Simulation summary

1. monoclinic Hf5NbN6 in C2/m, monoclinic: SevenNet-0 (machine-learned potential) cell volume per atom 12 Å³/atom
2. trigonal ordered WS0.75Se0.75Te0.5 in P3m1, trigonal, Bi_Te (site 1 of 2), 1 in 6: r²SCANh (remark: doubtful: the moment doesn't fit the electron count, so bands are partly filled on this k-mesh) computed width of the largest electronic gap close to EF 0.393 eV, computed energy of the lowest unoccupied state relative to the highest occupied state 0.000 eV, M_tot per cell 0.500 Bohr magnetons, maximum spin magnetic moment on a single atom 0.117 Bohr magnetons
3. tetragonal ordered Hf0.5Zr0.5C(110) slab in P4/mmm, tetragonal, 6.9 Å film: PET-OMAD-S (machine-learned potential) γ_surf 1.9 J/m^2
4. orthorhombic Ca2InN in Cmcm, orthorhombic: PBEsol enthalpy of formation -0.8 eV/atom